Relaxed structures from a DFT study of La on Al's site next to Mg on Al's site in Al2O3 (R-3c)

They can include metastable forms and reference structures, such as a clean host or a free molecule. Learned potentials proposed many of the starting structures, and made any amorphous part.

A periodic cell (Al74LaMgO114, net moment 1 μB), relaxed in HSE06:
190
Lattice="4.7529 10.9763 -4.3267 7.1293 -9.6043 -4.3267 -11.8822 -1.372 -4.3267" pbc="T T T"
O -0.742 -1.478 -11.904
O 1.636 0.032 -11.842
O -0.97 1.373 -11.838
Al -0.007 -0.007 -11.036
Al 2.37 1.375 -10.651
Al 0.002 -2.74 -10.572
Al -2.381 1.372 -10.543
O -1.627 -5.297 -9.741
O -3.828 -4.105 -9.742
O 0.93 -4.105 -9.732
O -1.651 -2.826 -9.743
O 3.099 -2.841 -9.737
O -4.034 -1.263 -9.737
O 0.713 -1.27 -9.711
O 5.471 -1.256 -9.736
O -1.464 -0.001 -9.718
O 3.297 0.011 -9.739
O -4.033 1.252 -9.73
O 0.727 1.251 -9.724
O 5.487 1.263 -9.721
O -1.65 2.858 -9.716
O 3.093 2.861 -9.736
O -3.832 4.092 -9.736
O 0.911 4.136 -9.705
O -1.654 5.371 -9.726
Al -4.726 -5.48 -8.894
Al 0.024 -5.481 -8.895
Al -2.38 -1.365 -8.896
Al 2.376 -1.354 -8.901
Al 7.106 -1.373 -8.899
Al -4.754 2.74 -8.893
Al 0.009 2.738 -8.892
Al 4.739 2.744 -8.904
Al -2.385 6.846 -8.899
Al -2.36 -4.108 -8.414
Al 2.366 -4.094 -8.412
Al -4.751 -0.002 -8.421
Al 0.003 -0.001 -8.409
Al 4.747 0.009 -8.423
Al 9.486 -0.02 -8.419
Al -2.367 4.114 -8.401
Al 2.372 4.113 -8.413
Al -4.74 8.175 -8.366
Al -4.837 -8.168 -8.318
O -3.29 -5.471 -7.56
O 1.468 -5.469 -7.555
O -5.47 -4.229 -7.583
O -0.718 -4.214 -7.572
O 3.987 -4.187 -7.571
O -3.096 -2.633 -7.579
O 1.642 -2.615 -7.564
O 6.396 -2.613 -7.583
O -5.658 -1.386 -7.58
O -0.921 -1.372 -7.568
O 3.825 -1.355 -7.57
O 8.572 -1.368 -7.577
O -3.112 -0.117 -7.586
O 1.647 -0.105 -7.558
O 6.391 -0.107 -7.569
O -5.458 1.49 -7.58
O -0.719 1.482 -7.565
O 4.024 1.484 -7.57
O 8.758 1.461 -7.562
O -3.283 2.739 -7.567
O 1.456 2.746 -7.56
O 6.201 2.739 -7.564
O -5.457 4.017 -7.588
O -0.721 4.001 -7.558
O 4.021 4 -7.575
O -7.858 5.621 -7.58
O -3.099 5.591 -7.564
O 1.647 5.592 -7.562
O -5.687 6.843 -7.565
O -0.916 6.856 -7.581
O -3.092 8.096 -7.554
O -0.867 -9.559 -7.532
O -3.2 -8.3 -7.491
O -5.516 -6.708 -7.539
O -0.711 -6.717 -7.548
O 8.749 3.997 -7.543
Al -7.155 -6.858 -6.707
Al -2.383 -6.85 -6.716
Al 2.386 -6.85 -6.721
Al -4.723 -2.772 -6.736
Al -0.002 -2.738 -6.734
Al 4.749 -2.722 -6.744
Al 9.513 -2.699 -6.731
Al -2.367 1.356 -6.741
Al 2.381 1.378 -6.743
Al 7.117 1.365 -6.728
Al -7.069 1.462 -6.733
Al -4.745 5.488 -6.726
Al -0.005 5.493 -6.735
Al 4.738 5.481 -6.739
Al -2.384 9.618 -6.733
Al 4.728 -5.43 -6.307
Al -7.029 -1.421 -6.281
Al -2.382 -1.385 -6.265
Al 2.373 -1.371 -6.252
Al 7.127 -1.369 -6.259
Al 4.761 2.746 -6.258
Al -9.5 2.874 -6.274
Al 2.372 6.846 -6.254
Al 7.111 6.812 -6.251
Al -2.378 6.869 -6.257
Al 2.363 -9.605 -6.25
Al -4.758 -5.486 -6.237
Al 0.002 -5.481 -6.248
Al -4.693 2.768 -6.248
Al 0.002 2.75 -6.247
O -1.669 0.092 -5.46
O 3.091 -8.129 -5.394
O 0.924 -6.855 -5.402
O -1.645 -5.597 -5.402
O 3.113 -5.599 -5.408
O -8.807 -4.123 -5.388
O -4.006 -4.014 -5.415
O 0.731 -3.997 -5.406
O 5.49 -4.004 -5.41
O -6.16 -2.789 -5.425
O -1.455 -2.749 -5.415
O 3.298 -2.745 -5.415
O -8.566 -1.825 -5.422
O -4.027 -1.491 -5.42
O 0.732 -1.467 -5.385
O 5.487 -1.49 -5.427
O -6.414 0.119 -5.405
O 3.104 0.112 -5.389
O -3.825 1.362 -5.413
O 0.929 1.376 -5.386
O 5.659 1.368 -5.39
O -8.366 1.739 -5.424
O -1.648 2.634 -5.409
O 3.121 2.625 -5.415
O -6.269 2.688 -5.384
O 0.737 4.212 -5.37
O 5.492 4.234 -5.426
O -4 4.253 -5.412
O -1.451 5.508 -5.437
O 3.297 5.49 -5.424
O 0.726 6.747 -5.408
O 5.463 6.758 -5.418
O 3.089 8.33 -5.412
O 0.882 9.58 -5.421
O 5.551 -6.829 -5.275
O 7.903 -5.603 -5.345
La -9.612 0.028 -5.134
Al -2.374 -4.124 -4.57
Al 2.381 -4.115 -4.57
Al -4.76 -0.012 -4.569
Al -0.048 0.007 -4.611
Al 4.759 -0.03 -4.577
Al -2.367 4.144 -4.589
Al 2.419 4.114 -4.564
Al 4.741 8.251 -4.567
Al 4.701 -8.289 -4.511
Al 2.363 -6.866 -4.081
Al -4.76 -2.757 -4.097
Al -0.004 -2.763 -4.096
Al 4.767 -2.771 -4.104
Al -2.414 1.361 -4.109
Al 2.404 1.37 -4.113
Al -0.005 5.515 -4.1
Al 4.778 5.526 -4.106
Al -7.083 1.415 -4.043
O -0.927 -4.125 -3.254
O 3.824 -4.127 -3.253
O -3.12 -2.877 -3.255
O 1.642 -2.866 -3.251
O -5.492 -1.268 -3.258
O -0.761 -1.316 -3.254
O 4.049 -1.289 -3.296
O -3.323 -0.021 -3.259
O -0.802 1.138 -3.337
O -1.014 4.24 -3.285
O 3.883 4.181 -3.29
O 1.639 -5.379 -3.249
O -5.456 1.268 -3.231
O 4.011 1.266 -3.156
O 1.808 2.838 -3.186
O -3.099 2.861 -3.241
O 1.649 5.398 -3.242
O 1.484 0.053 -3.119
Mg -0.035 2.79 -2.599
Al 2.417 -1.45 -2.401
Al -2.442 -1.408 -2.412
Al -0.167 -0.076 -2.006
O 0.914 -1.327 -1.077
O -1.749 -0.163 -1.09
O 0.107 1.514 -1.071

A periodic cell (Al74LaMgO114, charge -1), relaxed in HSE06:
190
Lattice="4.7529 10.9763 -4.3267 7.1293 -9.6043 -4.3267 -11.8822 -1.372 -4.3267" pbc="T T T"
O -0.737 -1.475 -11.909
O 1.653 0.014 -11.827
O -0.98 1.377 -11.848
Al -0.003 0.005 -11.056
Al 2.369 1.376 -10.664
Al 0.005 -2.736 -10.574
Al -2.388 1.37 -10.57
O -1.627 -5.288 -9.747
O -3.828 -4.104 -9.74
O 0.931 -4.105 -9.732
O -1.649 -2.821 -9.746
O 3.102 -2.842 -9.735
O -4.033 -1.263 -9.736
O 0.714 -1.272 -9.709
O 5.476 -1.26 -9.734
O -1.464 0 -9.725
O 3.302 0.011 -9.734
O -4.034 1.247 -9.727
O 0.728 1.249 -9.727
O 5.495 1.259 -9.713
O -1.649 2.852 -9.718
O 3.091 2.859 -9.733
O -3.828 4.085 -9.733
O 0.913 4.134 -9.702
O -1.648 5.366 -9.729
Al -4.73 -5.492 -8.89
Al 0.022 -5.48 -8.899
Al -2.377 -1.361 -8.899
Al 2.377 -1.354 -8.902
Al 7.113 -1.375 -8.897
Al -4.751 2.737 -8.893
Al 0.008 2.734 -8.897
Al 4.737 2.741 -8.904
Al -2.381 6.839 -8.9
Al -4.85 -8.209 -8.409
Al -2.362 -4.108 -8.418
Al 2.371 -4.097 -8.408
Al -4.749 -0.002 -8.423
Al 0.003 -0.002 -8.419
Al 4.748 0.007 -8.42
Al 9.485 0.008 -8.42
Al -2.365 4.109 -8.409
Al 2.37 4.111 -8.417
Al -4.739 8.166 -8.369
O -3.285 -5.468 -7.559
O 1.459 -5.467 -7.557
O -5.468 -4.23 -7.579
O -0.721 -4.209 -7.573
O 3.987 -4.194 -7.562
O -3.093 -2.632 -7.579
O 1.643 -2.616 -7.563
O 6.4 -2.613 -7.582
O -5.653 -1.387 -7.578
O -0.92 -1.371 -7.57
O 3.828 -1.359 -7.569
O 8.576 -1.36 -7.577
O -3.109 -0.117 -7.584
O 1.648 -0.107 -7.559
O 6.392 -0.107 -7.567
O -5.457 1.488 -7.579
O -0.718 1.479 -7.566
O 4.023 1.482 -7.568
O 8.753 1.476 -7.57
O -3.28 2.736 -7.566
O 1.456 2.743 -7.559
O 6.196 2.74 -7.564
O -5.455 4.014 -7.587
O -0.721 3.998 -7.559
O 4.017 3.998 -7.573
O -7.856 5.621 -7.582
O -3.094 5.586 -7.562
O 1.648 5.593 -7.562
O -5.683 6.835 -7.561
O -0.911 6.851 -7.579
O -3.086 8.089 -7.551
O -0.845 -9.552 -7.511
O -3.198 -8.305 -7.498
O -5.496 -6.721 -7.546
O -0.712 -6.712 -7.546
O 8.73 3.998 -7.528
Al -7.14 -6.869 -6.725
Al -2.392 -6.863 -6.726
Al 2.385 -6.843 -6.721
Al -4.717 -2.778 -6.733
Al -0.002 -2.738 -6.732
Al 4.752 -2.732 -6.74
Al 9.514 -2.695 -6.733
Al -2.361 1.354 -6.734
Al 2.378 1.376 -6.737
Al 7.122 1.37 -6.734
Al -7.067 1.472 -6.732
Al -4.741 5.484 -6.722
Al -0.002 5.486 -6.728
Al 4.734 5.479 -6.738
Al -2.379 9.615 -6.726
Al -7.021 -1.432 -6.284
Al -2.379 -1.382 -6.264
Al 2.374 -1.371 -6.251
Al 7.127 -1.369 -6.258
Al 4.759 2.744 -6.257
Al -9.511 2.872 -6.276
Al 2.371 6.849 -6.252
Al 7.117 6.797 -6.252
Al -2.374 6.863 -6.254
Al 2.37 -9.601 -6.245
Al -4.755 -5.497 -6.244
Al -0.003 -5.482 -6.249
Al 4.733 -5.454 -6.247
Al 0.001 2.747 -6.241
Al -4.681 2.768 -6.245
O -1.662 0.089 -5.453
O 3.085 -8.119 -5.4
O 0.911 -6.86 -5.402
O -1.647 -5.598 -5.401
O 3.069 -5.585 -5.413
O -8.798 -4.15 -5.387
O -4.002 -4.018 -5.414
O 0.721 -3.995 -5.406
O 5.49 -3.978 -5.41
O -6.149 -2.796 -5.423
O -1.457 -2.747 -5.412
O 3.294 -2.741 -5.413
O -8.543 -1.87 -5.427
O -4.025 -1.491 -5.419
O 0.731 -1.47 -5.387
O 5.488 -1.48 -5.428
O -6.418 0.117 -5.402
O 3.105 0.114 -5.392
O -3.821 1.355 -5.415
O 0.929 1.372 -5.387
O 5.659 1.368 -5.389
O -8.348 1.781 -5.427
O -1.649 2.631 -5.409
O 3.119 2.625 -5.412
O -6.252 2.693 -5.38
O 0.739 4.215 -5.38
O 5.492 4.231 -5.425
O -3.994 4.256 -5.41
O -1.45 5.504 -5.431
O 3.295 5.489 -5.425
O 0.728 6.746 -5.407
O 5.463 6.75 -5.418
O 3.091 8.332 -5.411
O 0.883 9.581 -5.421
O 5.518 -6.751 -5.304
O 7.914 -5.593 -5.346
La -9.538 0.015 -5.139
Al 4.735 -8.215 -4.564
Al -2.372 -4.126 -4.568
Al 2.373 -4.113 -4.572
Al -4.759 -0.011 -4.565
Al -0.04 0.003 -4.584
Al 4.755 -0.028 -4.579
Al -2.363 4.139 -4.558
Al 2.411 4.11 -4.558
Al 4.743 8.247 -4.57
Al 2.363 -6.864 -4.083
Al -4.755 -2.76 -4.093
Al -0.004 -2.759 -4.091
Al 4.77 -2.773 -4.107
Al -2.405 1.364 -4.099
Al 2.391 1.374 -4.103
Al -0.008 5.5 -4.09
Al 4.778 5.524 -4.108
Al -7.078 1.423 -4.04
O -0.927 -4.125 -3.252
O 3.828 -4.134 -3.258
O -3.114 -2.872 -3.252
O 1.645 -2.876 -3.254
O -5.489 -1.27 -3.257
O 4.056 -1.293 -3.301
O -3.322 -0.021 -3.258
O -0.799 1.134 -3.326
O -3.113 2.86 -3.253
O -1.004 4.229 -3.278
O 3.883 4.18 -3.299
O 1.632 -5.383 -3.244
O -0.745 -1.314 -3.241
O -5.454 1.269 -3.231
O 4.012 1.266 -3.154
O 1.784 2.844 -3.185
O 1.653 5.405 -3.246
O 1.499 0.029 -3.141
Mg -0.091 2.752 -2.475
Al 2.42 -1.463 -2.402
Al -2.424 -1.398 -2.408
Al -0.135 -0.051 -1.963
O 0.934 -1.362 -1.079
O -1.751 -0.155 -1.093
O 0.242 1.411 -1.026

A periodic cell (Al74LaMgO114, net moment 1 μB), relaxed in DD-r2SCAN (32.2% exact exchange):
190
Lattice="4.7188 10.8976 -4.2966 7.0782 -9.5354 -4.2966 -11.797 -1.3622 -4.2966" pbc="T T T"
O -0.737 -1.466 -11.82
O 1.624 0.03 -11.758
O -0.963 1.363 -11.753
Al -0.006 -0.007 -10.957
Al 2.355 1.365 -10.578
Al 0.002 -2.719 -10.499
Al -2.363 1.362 -10.468
O -1.614 -5.256 -9.673
O -3.8 -4.075 -9.673
O 0.923 -4.075 -9.664
O -1.638 -2.804 -9.675
O 3.078 -2.819 -9.669
O -4.005 -1.254 -9.667
O 5.433 -1.248 -9.667
O 3.273 0.012 -9.67
O -4.003 1.244 -9.661
O 0.723 1.243 -9.655
O 5.45 1.255 -9.652
O 3.072 2.841 -9.667
O -3.804 4.062 -9.668
O -1.64 5.333 -9.658
O 0.709 -1.261 -9.643
O -1.453 0 -9.649
O -1.636 2.837 -9.648
O 0.905 4.107 -9.637
Al -4.692 -5.441 -8.832
Al 0.025 -5.44 -8.832
Al -2.363 -1.355 -8.832
Al 7.055 -1.363 -8.836
Al 2.359 -1.344 -8.838
Al -4.719 2.721 -8.83
Al 0.011 2.719 -8.829
Al 4.706 2.724 -8.841
Al -2.367 6.796 -8.836
Al -2.342 -4.078 -8.356
Al 2.35 -4.063 -8.355
Al -4.716 -0.001 -8.361
Al 0.003 0 -8.351
Al 4.714 0.01 -8.365
Al 9.418 -0.021 -8.36
Al 2.356 4.084 -8.355
Al -4.798 -8.111 -8.256
Al -2.349 4.085 -8.343
Al -4.704 8.117 -8.308
O -0.857 -9.488 -7.477
O -5.477 -6.661 -7.487
O -0.704 -6.667 -7.493
O -3.265 -5.432 -7.508
O 1.46 -5.428 -7.501
O -5.431 -4.198 -7.53
O -0.712 -4.181 -7.518
O 3.959 -4.155 -7.519
O -3.073 -2.614 -7.526
O 1.631 -2.596 -7.511
O 6.35 -2.595 -7.529
O -5.617 -1.375 -7.526
O -0.913 -1.361 -7.514
O 8.512 -1.359 -7.523
O 3.799 -1.344 -7.517
O -3.089 -0.115 -7.532
O 1.636 -0.103 -7.504
O 6.345 -0.106 -7.515
O 8.694 1.448 -7.507
O -5.419 1.479 -7.526
O -0.713 1.471 -7.511
O 3.996 1.473 -7.517
O -3.258 2.72 -7.514
O 1.447 2.727 -7.506
O 6.159 2.72 -7.51
O -5.417 3.989 -7.535
O -0.716 3.973 -7.505
O 3.993 3.972 -7.522
O 8.687 3.968 -7.491
O -7.802 5.581 -7.527
O -3.076 5.55 -7.511
O 1.636 5.551 -7.509
O -5.645 6.794 -7.513
O -0.908 6.806 -7.528
O -3.068 8.038 -7.5
O -3.176 -8.238 -7.437
Al -7.103 -6.809 -6.659
Al -2.363 -6.8 -6.667
Al 2.37 -6.8 -6.673
Al -4.688 -2.752 -6.688
Al -0.001 -2.718 -6.685
Al 4.715 -2.701 -6.695
Al 9.446 -2.678 -6.683
Al -2.349 1.346 -6.693
Al 2.365 1.369 -6.696
Al 7.066 1.355 -6.679
Al -7.017 1.455 -6.684
Al -4.71 5.45 -6.678
Al 4.704 5.442 -6.692
Al -0.003 5.453 -6.687
Al -2.366 9.549 -6.685
Al 4.694 -5.387 -6.268
Al 2.347 -9.535 -6.206
Al -4.723 -5.447 -6.194
Al 0.004 -5.44 -6.205
Al -6.977 -1.413 -6.236
Al -2.364 -1.375 -6.221
Al 2.357 -1.361 -6.208
Al 7.077 -1.359 -6.215
Al -4.657 2.749 -6.205
Al 0.003 2.73 -6.204
Al 4.728 2.727 -6.215
Al -9.429 2.858 -6.231
Al -2.36 6.82 -6.213
Al 2.355 6.797 -6.211
Al 7.061 6.761 -6.208
O 3.071 -8.072 -5.356
O 0.918 -6.806 -5.363
O -1.631 -5.555 -5.363
O 3.094 -5.559 -5.37
O -3.976 -3.986 -5.377
O 0.727 -3.968 -5.368
O 5.451 -3.977 -5.373
O -6.115 -2.771 -5.387
O -1.444 -2.729 -5.376
O 3.274 -2.725 -5.377
O -8.501 -1.819 -5.384
O -3.998 -1.479 -5.381
O 5.448 -1.478 -5.388
O -6.369 0.118 -5.366
O -1.655 0.091 -5.42
O 3.083 0.111 -5.351
O -3.797 1.352 -5.375
O 5.618 1.359 -5.351
O -8.303 1.736 -5.384
O -1.635 2.616 -5.372
O 3.099 2.608 -5.376
O -3.97 4.223 -5.375
O 5.453 4.204 -5.387
O -1.44 5.469 -5.399
O 3.274 5.451 -5.386
O 0.722 6.7 -5.37
O 5.425 6.711 -5.38
O 3.068 8.27 -5.374
O 0.875 9.511 -5.382
O 7.849 -5.562 -5.308
O -8.744 -4.097 -5.349
O 0.728 -1.456 -5.347
O 0.923 1.366 -5.349
O -6.22 2.672 -5.345
O 0.733 4.182 -5.333
O 5.513 -6.786 -5.242
La -9.541 0.028 -5.111
Al -0.046 0.007 -4.576
Al -2.349 4.115 -4.558
Al 4.667 -8.233 -4.475
Al -2.356 -4.094 -4.536
Al 2.364 -4.086 -4.537
Al -4.726 -0.011 -4.536
Al 4.726 -0.029 -4.543
Al 2.402 4.086 -4.531
Al 4.709 8.193 -4.534
Al 2.348 -6.817 -4.053
Al 4.733 -2.752 -4.076
Al -4.725 -2.738 -4.068
Al -0.003 -2.742 -4.067
Al -2.396 1.352 -4.081
Al 2.387 1.361 -4.088
Al -0.003 5.476 -4.072
Al 4.744 5.487 -4.078
Al -7.032 1.407 -4.014
O 4.019 -1.28 -3.273
O -0.796 1.133 -3.315
O -1.005 4.211 -3.261
O 3.857 4.152 -3.268
O 1.628 -5.342 -3.226
O -0.919 -4.095 -3.23
O 3.798 -4.098 -3.23
O -3.097 -2.856 -3.231
O 1.63 -2.845 -3.228
O -5.452 -1.259 -3.235
O -0.755 -1.305 -3.23
O -3.298 -0.02 -3.235
O -5.416 1.261 -3.208
O -3.077 2.841 -3.219
O 1.796 2.818 -3.163
O 1.638 5.361 -3.22
O 1.473 0.054 -3.098
O 3.98 1.257 -3.131
Mg -0.033 2.773 -2.58
Al -2.424 -1.398 -2.394
Al 2.4 -1.442 -2.383
Al -0.17 -0.07 -1.991
O 0.906 -1.313 -1.069
O -1.738 -0.163 -1.081
O 0.09 1.513 -1.063

A periodic cell (Al74LaMgO114, charge -1), relaxed in DD-r2SCAN (32.2% exact exchange):
190
Lattice="4.7188 10.8976 -4.2966 7.0782 -9.5354 -4.2966 -11.797 -1.3622 -4.2966" pbc="T T T"
O -0.732 -1.462 -11.825
O -0.975 1.368 -11.763
O 1.641 0.013 -11.743
Al -0.004 0.006 -10.977
Al 2.352 1.367 -10.59
Al 0.005 -2.714 -10.501
Al -2.371 1.362 -10.496
O -1.615 -5.247 -9.679
O -3.802 -4.073 -9.671
O 0.923 -4.073 -9.664
O -1.637 -2.798 -9.677
O 3.08 -2.819 -9.666
O -4.004 -1.253 -9.667
O 5.437 -1.25 -9.665
O -1.454 0.002 -9.656
O 3.278 0.012 -9.665
O -4.005 1.24 -9.658
O 0.722 1.242 -9.658
O 3.069 2.839 -9.664
O -3.801 4.057 -9.665
O -1.636 5.329 -9.66
O 0.709 -1.262 -9.64
O 5.456 1.252 -9.644
O -1.637 2.832 -9.65
O 0.906 4.106 -9.633
Al -4.697 -5.452 -8.826
Al 0.022 -5.438 -8.835
Al 7.062 -1.365 -8.833
Al -2.36 -1.35 -8.835
Al 2.36 -1.343 -8.838
Al -4.717 2.718 -8.829
Al 0.008 2.716 -8.833
Al 4.703 2.722 -8.84
Al -2.364 6.791 -8.836
Al -2.345 -4.077 -8.359
Al -4.715 -0.001 -8.363
Al 0.003 0 -8.36
Al 4.714 0.008 -8.361
Al 9.417 0.009 -8.361
Al -2.348 4.08 -8.35
Al 2.353 4.083 -8.358
Al -4.816 -8.149 -8.348
Al 2.354 -4.066 -8.35
Al -4.704 8.108 -8.311
O -0.838 -9.481 -7.457
O -5.458 -6.672 -7.492
O -0.706 -6.662 -7.492
O -3.261 -5.427 -7.506
O 1.45 -5.425 -7.504
O -5.429 -4.197 -7.526
O -0.716 -4.176 -7.519
O 3.959 -4.161 -7.509
O -3.071 -2.612 -7.526
O 1.631 -2.597 -7.51
O 6.354 -2.594 -7.528
O -5.612 -1.375 -7.523
O -0.913 -1.359 -7.515
O 3.801 -1.348 -7.515
O 8.515 -1.349 -7.523
O -3.087 -0.114 -7.53
O 1.636 -0.104 -7.506
O 6.345 -0.104 -7.513
O -5.418 1.478 -7.525
O -0.713 1.469 -7.512
O 3.993 1.472 -7.514
O 8.689 1.465 -7.516
O -3.256 2.717 -7.512
O 1.446 2.724 -7.506
O 6.151 2.721 -7.51
O -5.416 3.987 -7.533
O -0.717 3.971 -7.505
O 3.988 3.971 -7.518
O 8.666 3.971 -7.475
O -3.071 5.545 -7.508
O -7.8 5.582 -7.529
O 1.636 5.553 -7.508
O -5.642 6.787 -7.508
O -0.903 6.803 -7.525
O -3.063 8.032 -7.497
O -3.177 -8.242 -7.443
Al -7.089 -6.819 -6.676
Al -2.374 -6.812 -6.678
Al 2.367 -6.792 -6.673
Al -4.683 -2.757 -6.685
Al -0.002 -2.716 -6.683
Al 4.718 -2.711 -6.692
Al 9.446 -2.674 -6.685
Al -2.344 1.345 -6.686
Al 2.361 1.367 -6.69
Al 7.07 1.361 -6.685
Al -7.015 1.464 -6.683
Al -4.707 5.446 -6.674
Al -0.002 5.448 -6.679
Al 4.7 5.441 -6.689
Al -2.362 9.546 -6.678
Al 2.352 -9.531 -6.201
Al -4.72 -5.456 -6.2
Al -0.003 -5.441 -6.205
Al 4.699 -5.413 -6.205
Al -6.969 -1.422 -6.239
Al -2.361 -1.371 -6.219
Al 2.357 -1.36 -6.207
Al 7.076 -1.358 -6.214
Al -4.646 2.75 -6.202
Al 0 2.728 -6.197
Al 4.724 2.726 -6.213
Al -9.442 2.855 -6.233
Al 7.065 6.748 -6.209
Al -2.356 6.815 -6.21
Al 2.354 6.801 -6.208
O 3.063 -8.06 -5.361
O 0.903 -6.809 -5.364
O -1.635 -5.556 -5.362
O 3.047 -5.543 -5.375
O -3.972 -3.989 -5.376
O 0.716 -3.966 -5.367
O 5.45 -3.948 -5.371
O -6.104 -2.775 -5.385
O -1.447 -2.725 -5.373
O 3.269 -2.721 -5.374
O -8.478 -1.86 -5.388
O -3.995 -1.478 -5.38
O 5.448 -1.467 -5.389
O -6.373 0.117 -5.364
O -1.649 0.089 -5.413
O 3.083 0.114 -5.354
O -3.794 1.347 -5.376
O -8.286 1.777 -5.387
O -1.637 2.614 -5.37
O 3.096 2.608 -5.373
O -3.964 4.226 -5.372
O 5.453 4.201 -5.386
O -1.44 5.466 -5.392
O 3.271 5.451 -5.386
O 0.723 6.7 -5.368
O 5.424 6.704 -5.379
O 3.069 8.273 -5.373
O 0.875 9.512 -5.382
O 5.475 -6.701 -5.266
O 7.858 -5.552 -5.309
O -8.735 -4.122 -5.348
O 0.726 -1.458 -5.348
O 0.921 1.363 -5.349
O 5.617 1.36 -5.35
O -6.204 2.677 -5.341
O 0.734 4.185 -5.341
La -9.47 0.017 -5.114
Al 4.7 -8.156 -4.53
Al -2.355 -4.095 -4.534
Al 2.356 -4.082 -4.539
Al -4.724 -0.009 -4.532
Al -0.039 0.005 -4.548
Al 4.721 -0.026 -4.544
Al -2.346 4.111 -4.524
Al 2.393 4.083 -4.525
Al 4.709 8.19 -4.537
Al 2.346 -6.813 -4.055
Al 4.736 -2.752 -4.078
Al -4.721 -2.739 -4.065
Al -0.005 -2.738 -4.063
Al -2.388 1.356 -4.07
Al 2.373 1.366 -4.077
Al -0.007 5.461 -4.06
Al 4.744 5.486 -4.079
Al -7.027 1.416 -4.011
O 4.026 -1.284 -3.278
O -0.794 1.129 -3.301
O -0.995 4.2 -3.254
O 3.856 4.151 -3.276
O 1.619 -5.344 -3.221
O -0.92 -4.094 -3.229
O 3.801 -4.104 -3.235
O -3.092 -2.85 -3.229
O 1.632 -2.854 -3.231
O -5.45 -1.26 -3.234
O -0.741 -1.303 -3.217
O -3.298 -0.019 -3.235
O -5.415 1.261 -3.208
O -3.092 2.841 -3.23
O 1.77 2.824 -3.161
O 1.642 5.369 -3.223
O 1.489 0.03 -3.12
O 3.981 1.259 -3.131
Mg -0.093 2.734 -2.451
Al 2.403 -1.453 -2.384
Al -2.408 -1.387 -2.389
Al -0.137 -0.049 -1.949
O 0.927 -1.349 -1.071
O -1.741 -0.153 -1.085
O 0.233 1.4 -1.016
